| formula | space group | system | method | remark | result |
|---|---|---|---|---|---|
| Ca2LaAl9 | C2/m, no. 12 | neutral interstitial lanthanum (La_i), 36-atom cell | GAM | - | N(E) within ~0.4 eV of E_F 0.477 states/eV per atom |
| ordered Mg1.5Zn1.5La | R3m, no. 160 | substitutional aluminum on the zinc site (AlZn) (site 1 of 3), 1 in 12 | BEEF-vdW | - | N(E) within ~0.4 eV of E_F 0.476 states/eV per atom |
| Mo3B2 | P4/mbm, no. 127 | substitutional magnesium on the molybdenum site (MgMo) (12-fold site), 1 in 18 | SG4 | - | N(E) within ~0.4 eV of E_F 0.485 states/eV per atom |
| L12 MnPt3 | Pm-3m | Co substituting for Mn, 1 in 8 | HSE06 | doubtful: the run may have ended in a false, metastable or unconverged electronic or spin state | N(E) within ~0.4 eV of E_F 0.525 states/eV per atom; spin polarization around the Fermi energy 2.14 %; total magnetic moment per cell 37.95 μ_B |
| Ga3AlN3P | P3m1 | neutral N vacancy (site 2 of 6), 48-atom cell | mBEEF | - | N(E) within ~0.4 eV of E_F 0.100 states/eV per atom |
| Y6SbP2S3 | P-1, no. 2 | substitutional selenium on the sulfur site (SeS) (site 2 of 2), 1 in 9 | HSE12s | - | N(E) within ~0.4 eV of E_F 0.276 states/eV per atom |
| kagome metal KV3Sb5 | - | substitutional silicon on the antimony site (Si_Sb) (3-fold site), 1 in 15 | LDA | - | N(E) within ~0.4 eV of E_F 0.585 states/eV per atom |
| Nb2Mn3Rh | P6_3/mmc, no. 194 | - | PBEsol | - | N(E) within ~0.4 eV of E_F 1.103 states/eV per atom |